Simulation summary

IrAlMgS4 (Imma, #74), temperature: 300
functional: Boltzmann equation in r²SCAN
isotropic average of the lattice thermal conductivity at 300 K at the r2SCAN level: 18.2 W/m-K
300 K lattice thermal conductivity (LTC) in the lowest-κ direction from r2SCAN Boltzmann transport calculations: 14.99 W/m-K
max-to-min anisotropy ratio of the phonon thermal conductivity at 300 K from r²SCAN BTE calculations: 1.55
mean ratio of phonon line width to phonon frequency at 300 K (DFT-BTE, r2SCAN): 0.65 %
relative coherence contribution to the lattice thermal conductivity at 300 K (BTE, r2SCAN): 1.19 %

Ac2Si2O7 (Pnma, #62), temperature: 300
functional: Boltzmann equation in r²SCAN
isotropic average of the lattice thermal conductivity at 300 K at the r2SCAN level: 1.03 W/m-K
300 K lattice thermal conductivity (LTC) in the lowest-κ direction from r2SCAN Boltzmann transport calculations: 0.72 W/m-K
max-to-min anisotropy ratio of the phonon thermal conductivity at 300 K from r²SCAN BTE calculations: 1.68
mean ratio of phonon line width to phonon frequency at 300 K (DFT-BTE, r2SCAN): 6.53 %
relative coherence contribution to the lattice thermal conductivity at 300 K (BTE, r2SCAN): 38.72 %

VO (P6_3/mmc, #194), temperature: 300
functional: Boltzmann equation in r²SCAN
remark: without scattering by spins
isotropic average of the lattice thermal conductivity at 300 K at the r2SCAN level: 61.8 W/m-K
300 K lattice thermal conductivity (LTC) in the lowest-κ direction from r2SCAN Boltzmann transport calculations: 61.28 W/m-K
max-to-min anisotropy ratio of the phonon thermal conductivity at 300 K from r²SCAN BTE calculations: 1.03

ZnMg2O3 (P-3m1, #164), temperature: 300
functional: Boltzmann equation in r²SCAN
isotropic average of the lattice thermal conductivity at 300 K at the r2SCAN level: 12.5 W/m-K
300 K lattice thermal conductivity (LTC) in the lowest-κ direction from r2SCAN Boltzmann transport calculations: 8.82 W/m-K
max-to-min anisotropy ratio of the phonon thermal conductivity at 300 K from r²SCAN BTE calculations: 1.62
mean ratio of phonon line width to phonon frequency at 300 K (DFT-BTE, r2SCAN): 1.92 %
relative coherence contribution to the lattice thermal conductivity at 300 K (BTE, r2SCAN): 4.00 %

PdGe3O8 (Cmmm, #65), temperature: 300
functional: Boltzmann equation in r²SCAN
isotropic average of the lattice thermal conductivity at 300 K at the r2SCAN level: 39.2 W/m-K
300 K lattice thermal conductivity (LTC) in the lowest-κ direction from r2SCAN Boltzmann transport calculations: 31.02 W/m-K
max-to-min anisotropy ratio of the phonon thermal conductivity at 300 K from r²SCAN BTE calculations: 1.70
mean ratio of phonon line width to phonon frequency at 300 K (DFT-BTE, r2SCAN): 0.76 %
relative coherence contribution to the lattice thermal conductivity at 300 K (BTE, r2SCAN): 1.19 %

Be13Pt3LuLi (P3m1, #156), temperature: 300
functional: Boltzmann equation in r²SCAN
isotropic average of the lattice thermal conductivity at 300 K at the r2SCAN level: 5.78 W/m-K
300 K lattice thermal conductivity (LTC) in the lowest-κ direction from r2SCAN Boltzmann transport calculations: 4.13 W/m-K
max-to-min anisotropy ratio of the phonon thermal conductivity at 300 K from r²SCAN BTE calculations: 1.60
mean relative phonon linewidth at 300 K (r2SCAN): 1.2 %
relative coherence contribution to the lattice thermal conductivity at 300 K (BTE, r2SCAN): 5.36 %

ReSmCs2N4 (Pmn2_1, #31), temperature: 300
functional: Boltzmann equation in r²SCAN
isotropic average of the lattice thermal conductivity at 300 K at the r2SCAN level: 0.73 W/m-K
300 K lattice thermal conductivity (LTC) in the lowest-κ direction from r2SCAN Boltzmann transport calculations: 0.67 W/m-K
max-to-min anisotropy ratio of the phonon thermal conductivity at 300 K from r²SCAN BTE calculations: 1.20
mean ratio of phonon line width to phonon frequency at 300 K (DFT-BTE, r2SCAN): 5.46 %
relative coherence contribution to the lattice thermal conductivity at 300 K (BTE, r2SCAN): 39.79 %

AlScLa2O6 (P2_1/c, #14), temperature: 300
functional: Boltzmann equation in r²SCAN
isotropic average of the lattice thermal conductivity at 300 K at the r2SCAN level: 4.7 W/m-K
300 K lattice thermal conductivity (LTC) in the lowest-κ direction from r2SCAN Boltzmann transport calculations: 4.12 W/m-K
max-to-min anisotropy ratio of the phonon thermal conductivity at 300 K from r²SCAN BTE calculations: 1.26
mean ratio of phonon line width to phonon frequency at 300 K (DFT-BTE, r2SCAN): 2.38 %
relative coherence contribution to the lattice thermal conductivity at 300 K (BTE, r2SCAN): 12.47 %

SnK4O4 (P-1, #2), temperature: 300
functional: Boltzmann equation in r²SCAN
isotropic average of the lattice thermal conductivity at 300 K at the r2SCAN level: 1.27 W/m-K
300 K lattice thermal conductivity (LTC) in the lowest-κ direction from r2SCAN Boltzmann transport calculations: 1.14 W/m-K
max-to-min anisotropy ratio of the phonon thermal conductivity at 300 K from r²SCAN BTE calculations: 1.29
mean ratio of phonon line width to phonon frequency at 300 K (DFT-BTE, r2SCAN): 5.60 %
relative coherence contribution to the lattice thermal conductivity at 300 K (BTE, r2SCAN): 31.00 %

Dy2O3 (P-3m1, #164), temperature: 300
functional: Boltzmann equation in r²SCAN
isotropic average of the lattice thermal conductivity at 300 K at the r2SCAN level: 5.8 W/m-K
300 K lattice thermal conductivity (LTC) in the lowest-κ direction from r2SCAN Boltzmann transport calculations: 5.63 W/m-K
max-to-min anisotropy ratio of the phonon thermal conductivity at 300 K from r²SCAN BTE calculations: 1.06
mean ratio of phonon line width to phonon frequency at 300 K (DFT-BTE, r2SCAN): 2.90 %
relative coherence contribution to the lattice thermal conductivity at 300 K (BTE, r2SCAN): 5.00 %

zinc-blende GaSb (F-43m), temperature: 300
functional: Boltzmann equation in r²SCAN
isotropic average of the lattice thermal conductivity at 300 K at the r2SCAN level: 37.7 W/m-K
300 K lattice thermal conductivity (LTC) in the lowest-κ direction from r2SCAN Boltzmann transport calculations: 37.71 W/m-K
max-to-min anisotropy ratio of the phonon thermal conductivity at 300 K from r²SCAN BTE calculations: 1.00
mean ratio of phonon line width to phonon frequency at 300 K (DFT-BTE, r2SCAN): 0.50 %
relative coherence contribution to the lattice thermal conductivity at 300 K (BTE, r2SCAN): 0.00 %
experimental value: thermal conductivity 0.33 W/(cm K), or 33 W/(m K) (cubic, 300 K)

WAl2O6 (P4_2/mnm, #136), temperature: 300
functional: Boltzmann equation in r²SCAN
isotropic average of the lattice thermal conductivity at 300 K at the r2SCAN level: 14.0 W/m-K
300 K lattice thermal conductivity (LTC) in the lowest-κ direction from r2SCAN Boltzmann transport calculations: 12.94 W/m-K
max-to-min anisotropy ratio of the phonon thermal conductivity at 300 K from r²SCAN BTE calculations: 1.13
mean ratio of phonon line width to phonon frequency at 300 K (DFT-BTE, r2SCAN): 1.43 %
relative coherence contribution to the lattice thermal conductivity at 300 K (BTE, r2SCAN): 4.19 %

Be2BAsSe2 (Cmc21), temperature: 300
functional: Boltzmann equation in r²SCAN
isotropic average of the lattice thermal conductivity at 300 K at the r2SCAN level: 63.9 W/m-K
300 K lattice thermal conductivity (LTC) in the lowest-κ direction from r2SCAN Boltzmann transport calculations: 57.02 W/m-K
max-to-min anisotropy ratio of the phonon thermal conductivity at 300 K from r²SCAN BTE calculations: 1.30
mean ratio of phonon line width to phonon frequency at 300 K (DFT-BTE, r2SCAN): 0.17 %
relative coherence contribution to the lattice thermal conductivity at 300 K (BTE, r2SCAN): 0.20 %

double perovskite WMgBa2O6, temperature: 300
functional: Boltzmann equation in r²SCAN
isotropic average of the lattice thermal conductivity at 300 K at the r2SCAN level: 7.36 W/m-K
300 K lattice thermal conductivity (LTC) in the lowest-κ direction from r2SCAN Boltzmann transport calculations: 7.36 W/m-K
max-to-min anisotropy ratio of the phonon thermal conductivity at 300 K from r²SCAN BTE calculations: 1.00
mean ratio of phonon line width to phonon frequency at 300 K (DFT-BTE, r2SCAN): 1.60 %
relative coherence contribution to the lattice thermal conductivity at 300 K (BTE, r2SCAN): 4.00 %

KBaSnNbO6 (F-43m), temperature: 300
functional: Boltzmann equation in r²SCAN
isotropic average of the lattice thermal conductivity at 300 K at the r2SCAN level: 9 W/m-K
300 K lattice thermal conductivity (LTC) in the lowest-κ direction from r2SCAN Boltzmann transport calculations: 9.04 W/m-K
max-to-min anisotropy ratio of the phonon thermal conductivity at 300 K from r²SCAN BTE calculations: 1.00
mean ratio of phonon line width to phonon frequency at 300 K (DFT-BTE, r2SCAN): 1.60 %
relative coherence contribution to the lattice thermal conductivity at 300 K (BTE, r2SCAN): 5.00 %

wurtzite AlSb, temperature: 300
functional: Boltzmann equation in r²SCAN
isotropic average of the lattice thermal conductivity at 300 K at the r2SCAN level: 50.5 W/m-K
300 K lattice thermal conductivity (LTC) in the lowest-κ direction from r2SCAN Boltzmann transport calculations: 48.91 W/m-K
max-to-min anisotropy ratio of the phonon thermal conductivity at 300 K from r²SCAN BTE calculations: 1.05
mean ratio of phonon line width to phonon frequency at 300 K (DFT-BTE, r2SCAN): 0.18 %
relative coherence contribution to the lattice thermal conductivity at 300 K (BTE, r2SCAN): 0.03 %
experimental value: AlSb (F-43m): thermal conductivity 60 W/(m K) (298 K, undoped)